DFT results

We ran sX-LDA on Sb substituting for P (site 8 of 8) in InGa7P8 in R3m (1 in 24) and found that its computed largest energy gap near the Fermi level is 1.505 eV and its computed E_LUMO − E_HOMO is 1.505 eV.

We ran PET-MAD-S 1.6 (machine-learned potential) on Zr4Ti4Zn4GaSi3 in #23 and found that its transverse sound velocity vt of the polycrystalline aggregate is 2.972 km/s and its Debye temperature from elastic constants is 388.0 K.